Computed values

Be8Se5S3 in I-4m2 was studied in PET-MAD-S 1.6+D3(BJ) (machine-learned potential), where its energy of mixing from BeSe and BeS in the F-43m structure equals 15.65 meV/atom.
Be4SeS3 in P-43m was studied in PBEsol+D3(BJ) (remark: doubtful: it includes the strain energy of another functional's geometry), where its energy of mixing from BeSe and BeS in the F-43m structure equals 9.808 meV/atom.